GaAl3N3As [Amm2] by HSE06 (remark: doubtful: it includes the strain energy of another functional's geometry) => formation energy per atom -0.7 eV per atom
KGeO3 [P4mm] by HSE06 => formation energy per atom -1.2 eV per atom
CdNiOS [P4/nmm] by WC (remark: doubtful: it includes the strain energy of another functional's geometry) => formation energy per atom -0.5 eV per atom
ZnCuAl [Ama2] by GAM => formation energy per atom -0.1 eV per atom
ScAlO3 [P21/m] by HSE06 => formation energy per atom -3.4 eV per atom
WMoIrAl [F-43m] by LDA => formation energy per atom -0.3 eV per atom
RuAuBi2O6 [R3] by SevenNet-l3i5 (machine-learned potential) => formation energy per atom -0.8 eV per atom
NaRhO2 [R3m] by PBEsol => formation energy per atom -1.2 eV per atom
WMoVCrC2 [P4mm] by PBEsol => formation energy per atom -0.1 eV per atom
Zr2N2O [I4/mmm] by PBEsol => formation energy per atom -2.2 eV per atom
CuAu3Sn4Sb4 [P-43m] by AM05 => formation energy per atom 0.0 eV per atom
cubic PbTiO3 [Pm-3m] by r²SCAN => formation energy per atom -2.5 eV per atom [experiment: PbTiO3 (P4mm): formation enthalpy -1195 kJ/mol (298 K)]